compound	symmetry	system	theory	remark	result
initially bare monoclinic HfO2(-111), then modified (O replaced by 2 Br: 3.1 per nm²)	-	recoil ejection of Br from the surface, kick along the outward normal to the Br atom, which has 1 Br-Hf bond to the surface and is outermost, 1.31 nm² cell at 0 K, one trajectory after a recoil of 4.961 eV	r2SCAN molecular dynamics	the fragment may still share charge with the slab where its flight was stopped	outward normal displacement of Br at t = 15.94 fs 0.54 Å; outward normal displacement of Br at t = 33.5 fs 1.07 Å; outward normal displacement of Br at t = 51.5 fs 1.55 Å; outward normal displacement of Br at t = 72.5 fs 2.06 Å; outward normal displacement of Br at t = 93.49 fs 2.53 Å
SiO$_{2}$ (amorphous, low density)	-	one HF molecule, at one cell's lowest site, centred 2.7 Å from the nearest atom of the undisturbed glass, closest contact H to O 1.76 Å	PBE0-D3(BJ) on r2SCAN+rVV10 geometries	not checked against measurements; the glass is a bond-switching model	dissolution energy (referenced to the free gas, negative if favorable) -0.38 eV
hydroxyl-terminated α-Al$_{2}$O$_{3}$(0001) at a bridging OH coverage of 15.3 nm⁻²	-	O atom (in CH3O3S; bonded to S, and to Al of the surface; accepting an H bond from O) of the adsorbed product of the step OH* + MeSO3H → O3SMe* + H2O, coverage 0.73 per nm²	r2SCAN ΔSCF on r2SCAN+rVV10 geometries	its lab check passed, but had no case like this; the product may have lower forms	O 1s XPS binding energy referred to the vacuum level of the surface before adsorption and calibrated to a single measured peak 536.56 eV; binding energy offset of the oxygen 1s photoemission peak from the substrate's own peak 2.32 eV; initial-state contribution to the O 1s core-level shift relative to the substrate peak 2.00 eV; final-state relaxation term in BE(O 1s) − BE(substrate O 1s) 0.32 eV
clean Rh(111)	-	surface Rh atom (bonded to 9 Rh, and to Si of the adsorbate; 0.1 Å above the adsorbate-free surface's top heavy atom; one of 2 alike) beside intact adsorbed SiCl2, coverage 1.01 per nm²	RPBE ΔSCF on r2SCAN+rVV10 geometries	its lab check passed, but had no case like this; at best metastable, as a reacted form is lower	binding energy E$_{b}$ of the rhodium 3d5/2 level with respect to the Fermi energy after calibration to one experimental line 306.98 eV; binding energy offset of the rhodium 3d5/2 photoemission peak from the substrate's own peak -0.24 eV
Si	Fd-3m	interstitial N at the Lomer edge dislocation, Burgers vector 1/2⟨110⟩, line along ⟨110⟩, glide plane (001), core structure: 5/7 ring, one defect per 15.4 Å of line	DFT (r2SCAN)	the crystal between the cell's cores is strongly sheared	N nearest-neighbour distance at the dislocation core (q = -1) 1.64 Å; Löwdin Q(N), core site, charge state -1 -0.97 e; distance of the lowest-energy site from the dislocation core centre, charge state -1 2.3 Å; ΔV/V (Voronoi) of its most favorable site in the clean core (q = -1) 10.2 %
gaseous Ru(C2H4)(CO)2	-	name: dicarbonyl(ethylene)ruthenium	ωB97X-D3(BJ)	-	Hirshfeld charge on Ru 0.35 e; sum of Hirshfeld atomic charges over the ethylene ligand -0.15 e; least positive net Hirshfeld charge on one coordinated CO -0.11 e; maximum Hirshfeld partial charge among the CO ligands -0.09 e
a-SiC:H with 42 at.% H (modeled as Si$_{40}$C$_{44}$H$_{60}$)	-	one Ne atom, at one cell's bottleneck, centred 1.71 Å from the nearest atom of the undisturbed glass, closest contact Ne to H 1.93 Å, at the transition state	r2SCAN+rVV10	the glass is a bond-switching model	net charge on the Ne atom by Bader partitioning -0.04 e; max. glass-atom displacement 0.25 Å; glass strain energy 0.13 eV
gaseous ZrH	-	name: zirconium monohydride	ωB97M-V without VV10//ωB97X-D3(BJ)	not checked against measurements; a ground state's spin is unsure	rotationally averaged electronic polarisability in the static limit 17.3 Å³
XeF2 adsorbed on bare Cu(111)	-	coverage 1.14 per nm², reacted: split into Xe (unbound) and 2 × F (on Cu), 2 Xe-F bonds opened	vdW-DF2	the same calculation in r2SCAN+rVV10 missed its lab check	reactive adsorption energy E$_{ads}$ vs. gas-phase adsorbate (more negative = stronger binding) -4.64 eV
aqueous half-reaction [FeCl3(H2O)3] + e⁻ ⇌ [FeCl3(H2O)3]⁻	-	-	PBE0-D3(BJ)/SMD//B3LYP-D4 with 12 explicit outer waters	the method's mean absolute error on like measurements is 0.19 V	standard-state reduction potential referenced to SHE 0.74 V
porous organosilicate glass (SiCOH) with a CH3:Si ratio of 2:3 (Si$_{27}$C$_{18}$O$_{45}$H$_{54}$ model)	-	reaction Si-O + HF → Si-F + H-O of one molecule with one Si-O bond, at one 1.62 Å bond picked for a low transition state, with the attacked Si bonded to 3 O and 1 C, and the leaving O to 2 Si at an angle of 136° to the bond	r2SCAN+rVV10	this method missed its lab check on reaction energies; the glass is a bond-switching model	energy of reaction from the separated gas molecule and glass, negative when energetically favored -0.25 eV
amorphous In-Ga-O with In:Ga = 2:1	-	O atom (bonded to 1 In and 2 Ga; 2.91 Å from the defect) at interstitial H (charge -1; as a hydroxyl; nearest metals Ga at 2.4 Å, In at 2.7 Å, In at 2.8 Å, In at 2.8 Å and In at 3.2 Å)	LAK on r2SCAN geometries	such values missed their lab check; a learned potential made the glass; it may ionize in a larger cell; metals trap two of the electrons, and in HSE06 such forms are almost never as stable as charge +1	¹⁷O quadrupole coupling constant (C_Q) 4.92 MHz
Sb in place of one Nb atom 4.1 Å below the Si-terminated NbSi2(10-12) surface	-	-	r2SCAN+rVV10 on rescaled rev-vdW-DF2 geometries	the same calculation in rev-vdW-DF2 missed its lab check on pure metals; metastable, as a structure with a displaced host atom lies lower	formation energy of substitutional Sb at the Nb site relative to SbH$_{3}$(g) − 3/2 H$_{2}$(g) and Nb(s) 4.09 eV
the gas-phase ion-pair formation e⁻ + HfCl4(thf) → HfCl4⁻ + THF⁺ + e⁻	-	thf: tetrahydrofuran	r2SCAN-D4//ωB97X-D3(BJ)	not checked against measurements	reaction threshold energy from thermochemistry at 0 K 8.72 eV
the aqueous cleavage of the Si-O bond of SiF3-OSi(NH2)3 (a cluster model of silicon oxynitride) by acid hydrolysis with H3O⁺	-	3 further explicit waters, etchant at 1 mol/L, associative path	ωB97M-V/SMD//B3LYP-D4	this method missed its lab check; the change with temperature is unreliable	effective activation Gibbs energy at 80 °C (maximum rise above the lowest preceding minimum, reactants included) 28.4 kJ mol⁻¹; log10 of the per-bond transition state theory rate in s⁻¹ at 80 °C in 1 M etchant 8.7; effective activation Gibbs energy at 160 °C (maximum rise above the lowest preceding minimum, reactants included) 33.1 kJ mol⁻¹; log10 of the per-bond transition state theory rate in s⁻¹ at 160 °C in 1 M etchant 9.0
amorphous In-Ga-Zn-O (In:Ga:Zn = 10:1:1)	-	O atom (of a hydroxyl; neighbours In at 2.16 Å (which has 6 O), In at 2.16 Å (6 O), Zn at 2.39 Å (5 O); H at 0.985 Å; 0.98 Å from the defect) at interstitial H (charge +1; as a hydroxyl; nearest metals Zn at 2.2 Å, In at 2.5 Å, In at 2.6 Å, In at 2.7 Å and In at 2.9 Å), 1 eV broadening, energy scale calibrated to ZnO's measured peak	r2SCAN with half a core hole	such values missed their lab check; a learned potential made the glass	oxygen K-edge XAS onset (0.25 Mb cross-section threshold) 533.25 eV; O K-edge XAS centroid (528–548 eV) 539.88 eV; O K-edge XAS peak position (1st of 2 peaks) 538.2 eV; O K-edge absorption peak energy (2nd of 2 peaks) 540.2 eV
amorphous In-Ga-O with In:Ga = 1:5	-	Ga atom (bonded to 4 O; 3.74 Å from the defect) at an O vacancy holding one H (charge -1; as H on metal; the missing O was bonded to 3 Ga; nearest metals Ga at 2.1 Å, Ga at 2.2 Å, Ga at 2.3 Å, Ga at 3.1 Å and Ga at 3.7 Å)	HSE06 on r2SCAN geometries	such values missed their lab check; a learned potential made the glass; metals trap two of the electrons, and in HSE06 such forms are almost never as stable as charge +1; includes a lasting rearrangement of the glass	NQCC C_Q for Ga-71 -12.3 MHz
ionizing electron–Mo(SiH$_{3}$)F$_{5}$ collision in the gas phase that yields the MoF$_{5}$ cation, a neutral SiH$_{3}$ fragment and 2 free electrons	-	-	r2SCAN-D4//ωB97X-D3(BJ)	not checked against measurements	reaction threshold energy from thermochemistry at 0 K 10.72 eV
cleavage of the Si–C bond in Si(CH$_{2}$SiH$_{3}$)$_{2}$(OH)-CH$_{2}$SiH$_{3}$ (model cluster for SiC or SiCO) by aqueous F⁻	-	3 further explicit waters, etchant at 1 mol/L, associative path	PBE0-D3(BJ)/SMD//B3LYP-D4	this method missed its lab check; in ωB97M-V/SMD it lies below a neighboring minimum, so is no barrier from that side	Gibbs energy of activation Δ‡G for TS1 measured from the isolated reactants (formation of the Si-F bond, 25 °C) 68.9 kJ mol⁻¹
the gas-phase dissociative electron attachment e⁻ + InPhCl2 → InCl2 + Ph⁻	-	-	PBE0-D3(BJ)//ωB97X-D3(BJ)	not checked against measurements	reaction threshold energy from thermochemistry at 0 K 2.06 eV
bare TiN(100) slab	-	(diethylamino)trimethylsilane adsorbed, 1.16 nm² cell	transition-state theory on rev-vdW-DF2//r2SCAN+rVV10	not checked against measurements	k$_{B}$ T² d ln k$_{des}$/dT for molecular desorption at 250 °C 0.69 eV; 150 °C rate constant for desorption as the intact molecule, as log10(k/s⁻¹) 11.1; 250 °C rate constant for desorption as the intact molecule, as log10(k/s⁻¹) 12.7
wurtzite GaN	No. 186	As atom occupying a Ga lattice site, in its lowest form at each charge	hybrid DFT (HSE06)	not checked against measurements	CTL (+2/0) referenced to the valence band edge, cell volume changed hydrostatically by -1.5% 2.784 eV; CTL (+2/0) referenced to the valence band edge, cell volume changed hydrostatically by +1.5% 2.679 eV; (+2/0) charge transition level above the VBM at -2% biaxial strain in the (001) plane 2.645 eV; (+2/0) charge transition level above the VBM at +2% biaxial strain in the (001) plane 2.662 eV; (+2/0) charge transition level above the VBM at -1% strain under uniaxial stress along [100] 2.680 eV; (+2/0) charge transition level above the VBM at +1% strain under uniaxial stress along [100] 2.707 eV
gaseous BH2(AsH3)	-	name: (arsine)dihydridoboron	ωB97M-V//ωB97X-D3(BJ)	not checked against measurements	vertical electron detachment energy of the rearranged anion 3.24 eV
loss of H⁺ from [Ru(C$_{4}$H$_{5}$O$_{6}$)(H$_{2}$O)$_{4}$]²⁺ to form [Ru(C$_{4}$H$_{4}$O$_{6}$)(H$_{2}$O)$_{4}$]⁺ in aqueous solution	-	ligand, in any protonation state: L-tartrate	r2SCAN-D4/SMD//B3LYP-D4 with no outer waters and a literature proton hydration energy	the same calculation in ωB97M-V/SMD missed its lab check; the method's mean absolute error on like measurements is 4.0 log units	pK_a at 25 °C -5.9
P at an Al site of the [$\bar{1}$11] Σ7 (321) symmetric tilt grain boundary in NiAl with the CsCl structure	-	substituting on the most compressed Al site, one solute atom per 0.92 nm²	DFT (r2SCAN)	not checked against measurements	segregation energy relative to a substitutional site in bulk NiAl (negative = favorable segregation) -1.02 eV
Si2ON2	Cmc21	Ir on Si's site, in the growth that favours it most, with chemical potentials relative to the elements of -0.01 eV for Ir and -1.69 eV for Si	r2SCAN with HSE06 band edges	not converged with the cell's size; not checked against measurements	E$_{f}$(q = +2, E$_{F}$ = E$_{VBM}$) 4.50 eV; E$_{f}$(q = +1, E$_{F}$ = E$_{VBM}$) 4.73 eV; E$_{f}$(q = 0, E$_{F}$ = E$_{VBM}$) 6.86 eV; E$_{f}$(q = -1, E$_{F}$ = E$_{VBM}$) 10.35 eV; E$_{f}$(q = -2, E$_{F}$ = E$_{VBM}$) 14.73 eV; midgap formation energy 6.86 eV
Mo(110)-(2×1)-O (θ = 1/2, 3-fold hollow sites)	-	C atom (in C2H5Zn; bonded to 2 H, C and Zn) of reacted ZnEt2 (split into C2H5Zn (on Mo) and C2H5 (on Mo)), coverage 0.89 per nm²	r2SCAN ΔSCF on r2SCAN+rVV10 geometries	not checked against measurements; other products may be lower	core-level C 1s binding-energy shift (relative to C bonded to 2 H, C and Zn in gaseous ZnEt2, after adding the adsorbate-free surface's work function) -1.25 eV; initial-state part of the C 1s shift (relative to C bonded to 2 H, C and Zn in gaseous ZnEt2, after adding the adsorbate-free surface's work function) 0.85 eV; final-state (screening) part of the C 1s shift (relative to C bonded to 2 H, C and Zn in gaseous ZnEt2, after adding the adsorbate-free surface's work function) -2.10 eV
w-AlN:Sc with Sc at 8.33% of cation sites	-	(0001) film at -1% biaxial strain, one quasi-random Al44Sc4N48 cell	DFT (r2SCAN)	not checked against measurements	lattice parameter a 3.114 Å; lattice parameter c 5.029 Å
4-monolayer-thick MoS$_{2}$ film stacked as AbA BaB AbA BaB	-	sites lettered from the bottom, anions in capitals	rev-vdW-DF2	not checked against measurements	lattice parameter fixed to that of the isolated monolayer 3.163 Å; E$_{b}$ per interface 22.77 meV/Å²; change in electrostatic potential from the bottom vacuum to the top vacuum 0.0 mV; out-of-plane 2D polarization (positive upward) 0.000 pC/m
gas-phase oxidative addition Ru(C2H5)Cp(CO) + H2O → RuH(C2H5)Cp(OH)(CO)	-	-	ωB97M-V//ωB97X-D3(BJ)	-	Eckart κ(T) for the highest transition state at T = 100 °C 1.9; Eckart κ(T) for the highest transition state at T = 200 °C 1.5; Eckart κ(T) for the highest transition state at T = 300 °C 1.3; Eckart κ(T) for the highest transition state at T = 400 °C 1.2
(10$\bar{1}$0) surface of AlN with one NH$_{2}$ group bound to each outermost aluminum atom and one hydrogen atom to each outermost nitrogen atom	-	surface N atom (bonded to 2 H and Al, and to Al of the adsorbate; donating 2 H bonds to N; level with the adsorbate-free surface's top heavy atom) beside the adsorbed product of the step N-AlMe(OiPr)* + NH3 → N-Al(NH2)(OiPr)* + CH4 (earlier: AlMe2(OiPr) monomer binds at N-H and loses Me as CH4), coverage 1.08 per nm²	HSE06 ΔSCF on r2SCAN+rVV10 geometries	its lab check passed, but had no case like this; the product may have lower forms	N 1s XPS binding energy referred to the vacuum level of the surface before adsorption and calibrated to a single measured peak 402.78 eV; binding energy offset of the nitrogen 1s photoemission peak from the substrate's own peak 1.84 eV
zincblende GaAs	-	As vacancy, charge +2, spin 1/2, about C3v symmetry, nucleus: As with 4 Ga at 2.41 to 2.48 Å, 2.41 Å from the atom with the most spin, mean of 3 alike	PBEsol on HSE06 geometries	this charge is never the stable one	⁷⁵As nuclear quadrupole coupling constant 35.2 MHz; integrated spin magnetization in the atom's Voronoi volume 0.017 electrons